First-principles data

compound, symmetry, case, method, remark, result
reaction Rh(acac)(CO)2* + O* → Rh(CH3C(O)CHC(CH2)O)(CO)2* + OH* on Rh(100), -, acac: acetylacetonate, optB88-vdW//rev-vdW-DF2, this method puts whole depositions too far uphill, energy of reaction with all species adsorbed separately -0.14 eV
NiAl, Pm-3m, Ir on Al's site, r²SCAN, not checked against measurements, "defect formation energy of dissolved Ir, chemical potentials fixed by bulk Ir and bulk Al 1.52 eV"
the second intermediate in the aqueous cleavage of the Si-O bond of Si(NH2)2(OH)-OSiH3 (a cluster model of silicon oxynitride) by water (helped by NH3), -, "3 further explicit waters, etchant at 1 mol/L, associative path; at this point: adduct", ωB97M-V/SMD//B3LYP-D4, -, Si–O(leaving group) Wiberg bond index 0.64; IAO net charge q(Si) of the central atom 1.81 e; IAO-derived partial atomic charge on the O being displaced -1.03 e
NiF₂ (110), -, "reaction Ni(OCH3)2* → Ni vacancy + Ni(OCH3)2(g) at a top Ni atom (originally bonded to 5 F), surface area of 1.20 nm² per cell", ωB97M-V//r2SCAN+rVV10, not checked against measurements, desorption energy (E_des) of the etch product 5.92 eV
β-Si3N4(0001) with 6.0 NH2 and 6.0 NH per nm², -, "etch step (*N)2(*NH)Si(NH2) + HF(g) + HF(g) → (*N)(*NH)SiF(NH2) + *NH + HF(g) (HF breaking the Si-N back bond (to *N), with a second HF as the proton's relay), 1.50 nm² cell", rev-vdW-DF2//r2SCAN+rVV10, not checked against measurements; a better way to the gas may need less, desorption energy of the product molecule 0.29 eV
gaseous Hf(EtCp)(NMe2)2, -, name: bis(dimethylamido)(ethylcyclopentadienyl)hafnium, G0W0@ωB97X-D3(BJ)//ωB97X-D3(BJ), not checked against measurements, "binding energy of occupied level 7 counted down from the HOMO, degenerate levels counted once 12.2 eV; binding energy of occupied level 8 counted down from the HOMO, degenerate levels counted once 12.6 eV; binding energy of occupied level 9 counted down from the HOMO, degenerate levels counted once 12.8 eV; binding energy of occupied level 10 counted down from the HOMO, degenerate levels counted once 13.1 eV; binding energy of occupied level 11 counted down from the HOMO, degenerate levels counted once 13.5 eV; binding energy of occupied level 12 counted down from the HOMO, degenerate levels counted once 13.5 eV"
"short-circuited WN/wz-ZnO/WN heterostructure (W-terminated electrodes, all layers (0001)-oriented)", -, "8 cation planes thick, NiAs-type WN strained to fit the film, single domain", LDA on r2SCAN+rVV10 geometries, "the same calculation in HSE06 missed its lab check; an interface reacted; carriers spilled into the film in r2SCAN+rVV10, so barriers and fields reflect a pinned band edge, not the interface", conduction-band offset from the electrode Fermi level (P away from the interface) 0.00 eV; electron barrier height for polarization directed toward the interface -1.36 eV; hole Schottky barrier height with polarization pointing away from the interface 0.77 eV; hole barrier Φh at the interface with positive bound polarization charge 2.12 eV
subsurface B migration toward the (100) surface of Mo, -, "1.3 × 10¹⁴ B atoms/cm², migration from the most favorable site 2.15–4.3 Å deep to the most favorable one no deeper than 2.15 Å", rev-vdW-DF2, "not checked against measurements; not the effective barrier, as the route passes a lower minimum that would trap the atom", "saddle-point energy relative to the initial site, ZPE not included 1.33 eV"
amorphous In-Zn oxide (In:Zn = 1:2), -, "defect-free, quenched sample 5", r2SCAN ΔSCF, such values missed their lab check; a learned potential made the glass, mean O 1s − In 3d core-level binding energy difference minus that of crystalline In₂O₃ -0.01 eV; mean O 1s − Zn 2p core-level binding energy difference minus that of crystalline ZnO -0.55 eV
gas-phase dissociation NbF4(OtBu) → NbF4 + OtBu, -, -, ωB97M-V//ωB97X-D3(BJ), not checked against measurements, bond dissociation energy D_0 4.03 eV
A-type La₂O₃, -, "nearest-neighbor Vac_{O}–F_{O} pair, charge -3, spin 1, on the O site with 6 La at a mean 2.73 Å and the O site with 4 La at a mean 2.39 Å, about C1 symmetry, nucleus: La with 6 O at 2.41 to 3.16 Å, 3.75 Å from the atom with the most spin", HSE, "hardly checked against measurements for such a metal; the ground state is unsure; the orbital term is left out, and may be large; the isotropic part lacks core polarization", principal ¹³⁹La hyperfine coupling of smallest magnitude 32.0 MHz; intermediate-magnitude principal value of the HFC tensor A(¹³⁹La) 42.9 MHz; largest-magnitude principal value of the ¹³⁹La hyperfine tensor 54.2 MHz
combined attack by H₃PO₄(aq) and H₃O⁺(aq) on the SiON model cluster Si(OSiH₃)(NH₂)₂-NHSiH₃ with rupture of the Si–N bond, -, "associative mechanism, 3 additional explicit waters, preformed etchant complex at 1 mol/L", ωB97M-V/SMD//B3LYP-D4, this method missed its lab check, "Gibbs free energy of intermediate 6 (adduct) relative to the separated reactants at 25 °C -106.2 kJ mol⁻¹; Gibbs free energy of the Si–N-cleavage TS7 relative to the free reactants at 25 °C -73.2 kJ mol⁻¹; relative Gibbs energy of the post-reaction complex (25 °C, separated reactants as zero) -117.9 kJ mol⁻¹"
H-terminated AlN(0001) apart from the reaction site, -, "reaction GaCl(g) + NH2* → NH(GaHCl)* (insertion in a surface bond) at a surface Al atom, fractional H surface coverage 0.75, Al-H at a neighbouring site, slab supercell with 1.00 nm² surface area per side", r2SCAN+rVV10, not checked against measurements; the surface rearranged as it relaxed, reactant adsorption energy (negative if bound) -2.31 eV
amorphous InGaO_x (In/Ga = 1/2), -, "O atom (bonded to 2 In and 1 Ga; 2.90 Å from the defect) at interstitial H (charge +1; as a hydroxyl; nearest metals Ga at 2.2 Å, Ga at 2.4 Å, Ga at 2.5 Å, In at 2.9 Å and Ga at 3.3 Å)", r²SCAN, such values missed their lab check; a learned potential made the glass, NQCC C_Q for ¹⁷O 5.96 MHz; quadrupolar asymmetry 0.26
Ca/Nb co-doped tetragonal HfO₂ (P42/nmc) with 6.25% Ca and 12.5% Nb on the cation sites, -, "zero stress, one Hf₂₆Nb₄Ca₂O₆₄ special quasirandom structure (SQS)", GGA-PBEsol, "the same calculation in r2SCAN+rVV10 missed its lab check; the tetragonal cell is distorted, and is tetragonal only on average; the cell is held, and may deform if free", direction-averaged clamped-strain static permittivity 37.2; smallest principal value of εr^S (static) 19.1; intermediate principal component of the static permittivity tensor (clamped) 44.3; maximum principal value of the clamped static dielectric tensor (constant strain) 48.4
"hydroxylated β-Ga2O3(010), with 5.8 terminal OH and 5.8 bridging OH per nm²", -, "O atom (in CH4GaO; bonded to H and Ga, and to Ga of the surface; accepting an H bond from O) of the adsorbed product of the step O-GaMe2* + H2O → O-GaMe(OH)* + CH4 (earlier: GaMe3 binds at O-H and loses Me as CH4), coverage 0.73 per nm²", PBEsol ΔSCF on r2SCAN+rVV10 geometries, "its lab check passed, but had no case like this; the product may have lower forms", "O 1s core-level binding energy (CLBE, from the surface's pre-adsorption vacuum level, aligned to one measured peak) 537.25 eV; oxygen 1s core-electron binding energy shift (ΔCEBE) from the same level in the substrate 1.48 eV"
anatase polymorph of TiO₂ with 1 O-site vacancy and substitution of 2 Ti by Y per 24 formula units, -, "lowest-energy arrangement found, σ = 0, space group Pm, anatase reference axes with a ≤ b, monodomain at 0 K, constant strain", r2SCAN+rVV10 with PBEsol's Born charges and ε∞, "this method missed its lab check; functionals disagree over twofold along one direction; the cell is polar, so this may be a frozen ferroelectric's response", average static dielectric constant 44.5; a-axis static dielectric constant 52.2; static relative permittivity along the b axis 55.6; total (ionic + electronic) dielectric constant in the c direction 25.6
Sc diffusion in bulk hcp Ru, -, -, RPBE, the same calculation in r2SCAN missed its lab check, Em of the Sc–vacancy complex on Ru sites 2.15 eV
α-cristobalite SiO₂(101) with a single-silanol density of 4.9 nm⁻², -, "band of the O-H stretch of OH bonded to Si (one mode per cell) at the reacting site before the step B-O-H* + HfCl4 → B-O-HfCl3* + HCl (earlier: BCl3 binds at O-H and loses Cl as HCl, then H2O replaces the grafted group's Cl with OH, releasing HCl (twice)), in-plane cell area of 1.6 nm²", GGA-PBEsol, -, mean bond distance of the stretching bonds 0.976 Å
amorphous Ga-Zn oxide (Ga:Zn = 1:2), -, "O atom (bonded to 3 Ga; 2.34 Å from the defect) at an O vacancy holding two H (charge +2; as one H on metal and a hydroxyl; the missing O was bonded to 2 Ga and 1 Zn; nearest metals Ga at 1.9 Å, Ga at 1.9 Å, Ga at 2.9 Å, Zn at 3.0 Å and Zn at 3.3 Å)", HSE06 on r2SCAN geometries, such values missed their lab check; a learned potential made the glass, NQCC C_Q for ¹⁷O 6.48 MHz
cyclo[C(CH₃)N(CH₃)SiN(CH₃)]* on Ni(111), -, -, rev-vdW-DF2, this method missed its lab check, "formation energy relative to CH₄(g), NH₃(g), SiH₄(g) and H₂(g) 2.42 eV"
amorphous GaZnO_x (Ga/Zn = 1/1), -, "O atom (bonded to 1 Ga and 2 Zn; 3.28 Å from the defect) at an O vacancy holding one H (charge +1; as H on metal; the missing O was bonded to 1 Ga and 3 Zn; nearest metals Zn at 1.9 Å, Zn at 1.9 Å, Ga at 2.0 Å, Zn at 2.4 Å and Zn at 3.7 Å)", r²SCAN, such values missed their lab check; a learned potential made the glass, NQCC C_Q for ¹⁷O 2.61 MHz; quadrupolar asymmetry 0.79
a single Al adatom on monolayer WS2, -, -, transition-state theory on rev-vdW-DF2 with r2SCAN+rVV10's prefactor, "the same calculation in r2SCAN+rVV10 missed its lab check on barriers; only a scale, as the barrier is under 3 kT", k_hop per path along the easiest direction (T = 400 °C) 2.4e+11 s⁻¹
Sr-substituted polar orthorhombic Hf₀.₅Zr₀.₅O₂ with Sr on 6.25% of cation sites and 3.12% of the O sites vacant to compensate it, -, "(001) film, εxx = εyy = -2%, single SQS cell (Hf₁₅Zr₁₅Sr₂O₆₂), lowest unconstrained switching pathway found, 32 f.u. switched", r2SCAN+rVV10, not checked against measurements; the path passes a structure below both polar states, polarisation switching barrier 11.6 meV per formula unit